Simulation summary

With optB88-vdW//rev-vdW-DF2, we obtain for CHCHCHC on the Ni/Si-terminated NiSi(010) surface (b < a < c setting) (remark: the same calculation in rev-vdW-DF2 missed its lab check; the surface itself rearranges) a formation energy (reference species: CH4(g), H2(g)) of 3.80 eV. Calculations on Ta(N(CH3)2)2(NH3) adsorbed on N-terminated ε-TaN(10-11) with optB88-vdW//rev-vdW-DF2 (remark: the same calculation in rev-vdW-DF2 missed its lab check) yield a formation energy taking Ta(s), CH4(g), NH3(g) and H2(g) as the reference states of -0.33 eV. With HSE, we obtain for chlorine substituting for oxygen in amorphous InGaZnO4 generated with a cooling rate of 3 K/ps (at an O site originally bonded to Ga at 1.87 Å, Zn at 2.06 Å, In at 2.12 Å, Fermi level at the conduction band minimum, against ½Cl2 and ½O2) (remark: a learned potential made the glass; not checked against measurements; one site in one model) a defect formation energy E^f[X^q] for q = +1 of 1.07 eV and a defect formation energy E^f[X^q] for q = -1 of 2.58 eV. With HSE, we obtain for the N-for-O substitution in amorphous In-Zn oxide with 2 In to every 1 Zn (at an O site originally bonded to In at 2.09 Å, In at 2.09 Å, In at 2.12 Å, Fermi level at the conduction band minimum, against ½N2 and ½O2) (remark: a learned potential made the glass; not checked against measurements, and a related check on crystals missed; a single hole may be bound too weakly; one site in one model) a defect formation energy E^f[X^q] for q = 0 of 4.54 eV. Calculations on an O vacancy near the interface of Si4O5N2 on Si(001) (1.5 Å into the amorphous Si4O5N2 from interface 1, at a site bonded to 2 Si, Fermi level at the VBM of Si, against O2 molecules) with HISS (remark: one site in one model; not checked against measurements) yield an E^f (q = 0) of 5.60 eV. With RPBE//rev-vdW-DF2, we obtain for PF2O_ads on rhodium (211) (remark: the same calculation in rev-vdW-DF2 missed its lab check) an E_form using H2O, PH3, HF and H2 gases as references of -1.90 eV. Calculations on SiBr(CH3)2 adsorbed on W(110) with optB88-vdW//rev-vdW-DF2 (remark: the same calculation in rev-vdW-DF2 missed its lab check; some starts fell apart, so it may be short-lived) yield an E_form using CH4, SiH4, HBr and H2 gases as references of 0.00 eV. With HSE, we obtain for an O vacancy in amorphous In-Ga-Zn oxide (In:Ga:Zn = 10:1:1) (mean over 7 sites with 4 In around the O site, Fermi level at the conduction band minimum, against ½O2) (remark: a learned potential made the glass; not checked against measurements; some of its traps are shallow in r2SCAN, and may ionise in a larger cell) a defect formation energy E^f[X^q] for q = 0 of 3.16 eV. Calculations on the N-for-O substitution in amorphous In-Ga oxide with 1 In to every 5 Ga (at an O site originally bonded to Ga at 1.89 Å, Ga at 1.93 Å, Ga at 2.06 Å, Ga at 2.28 Å, Fermi level at the conduction band minimum, against ½N2 and ½O2) with HSE06 (relaxed in HSE06) (remark: a learned potential made the glass; not checked against measurements, and a related check on crystals missed; one site in one model) yield a defect formation energy E^f[X^q] for q = 0 of 5.05 eV and a defect formation energy E^f[X^q] for q = -1 of 3.63 eV. Calculations on CH3C(O)CHC(CH2)O on the mixed aluminum/scandium-terminated Al3Sc (111) surface with RPBE//rev-vdW-DF2 (remark: the same calculation in rev-vdW-DF2 missed its lab check) yield an E_f [CH4(g)/H2O(g)/H2(g) reference] of 5.52 eV. With r2SCAN+rVV10//rev-vdW-DF2, we obtain for adsorbed SiN on Al-terminated Al3Ta(110) (remark: the same calculation in rev-vdW-DF2 missed its lab check) an E_f [NH3(g)/SiH4(g)/H2(g) reference] of -0.30 eV. With optB88-vdW//rev-vdW-DF2, we obtain for Ru(C2H5)(CO)_ads on ruthenium (0001) (remark: the same calculation in rev-vdW-DF2 missed its lab check; some starts fell apart, so it may be short-lived) a formation energy taking Ru(s), CH4(g), H2O(g) and H2(g) as the reference states of 2.73 eV.